CuNi2TeO6 [P1] was studied in r2SCAN meta-GGA, where its maximum local magnetic moment equals 1.63 μ_B, its magnetization equals 0.11 T and its energy change from FM to the most stable non-FM ordering equals -20.6 meV per magnetic atom.
Cu2VO4 [I4_1/amd] was studied in r2SCAN meta-GGA, where its volume equals 11.2 Å³/atom.
Within DFT-LDA, Ti4NbOs2Cu [P4/mmm] is found to have a density of 10.44 g/cm³ and a DOS at the Fermi level of 0.86 per eV per atom.
Rb2Pt3S4 [Fmmm] was studied in DFT (PBE), where its calculated Eg^dir equals 1.51 eV.
Cs2CdBr4 [I4/mmm] was studied in HSE06 hybrid DFT, where its calculated Eg^dir equals 3.87 eV.
CsNaPbO3 [C2/c] was studied in r2SCAN+rVV10, where its incompressibility equals 54 GPa.
Within a learned potential, harmonic, on a structure that the potential relaxed and DFT didn't, Tl4Cr8O25 [Cm] is found to have a lowest zone-center optical phonon frequency (MLIP, imaginary shown as negative) of -59 cm⁻¹, a MLIP highest zone-center phonon frequency without the non-analytical correction of 1001 cm⁻¹, a minimum phonon frequency over cell-doubling q-points with a machine-learned interatomic potential (negative values denote imaginary frequencies) of -63 cm⁻¹, a most negative phonon frequency (MLIP, 0 if no imaginary modes) of -63 cm⁻¹ and a maximum phonon frequency (machine-learning potential) of 1003 cm⁻¹.
Within r2SCAN meta-GGA, Cu2Hf3F15 [P2/m] is found to have a density of 4.44 g/cm³, a formation energy ΔEcp relative to the most competing phases of 161 meV/atom, an energy of cohesion of 5.31 eV/atom and a DOS at the Fermi level of 0.08 per eV per atom.
Ra2BiTaO6 [R-3] was studied in HSE06 hybrid DFT, where its volume equals 16.2 Å³/atom.
Y(AsF6)F2 [P2/m] was studied in DFT (PBE), where its calculated Eg^dir equals 4.59 eV.
UTiO5 [C2/c] (temperature: 1200) was studied in PET-OMat corrected by r2SCAN, where its linear thermal expansivity α averaged over 300–1200 K in molecular dynamics with a DFT-corrected ML force field equals 7.3 10⁻⁶/K, its difference between the largest and smallest axial thermal expansion coefficients over 300–1200 K from molecular dynamics with a DFT-corrected potential equals 1.7 10⁻⁶/K and its abs(mean αL) over 300–1200 K equals 7.3 10⁻⁶/K.
Within r2SCAN meta-GGA, LiAc2BiO6 [P21/c] is found to have a density of 8.86 g/cm³, a formation energy ΔEcp relative to the most competing phases of -1 meV/atom and an energy of cohesion of 5.36 eV/atom.